Calculated properties

A tungsten-for-tantalum substitution (site 2 of 2) in rhombohedral ordered Na0.5Li0.5TaO3 (R3, #146) (substituted fraction x = 1/8) was studied in PBE, where its calculated largest energy gap near the Fermi level equals 2.496 eV and its calculated energy separation between the highest filled and lowest empty states equals 0.000 eV. Within HSE06, beta-Si3N4 (P63/m) is found to have a calculated largest energy gap near the Fermi level of 5.712 eV and a calculated energy separation between the highest filled and lowest empty states of 5.712 eV. Experiment gives Si3N4 (γ, spinel, Fd-3m) a band gap of 5.05 eV.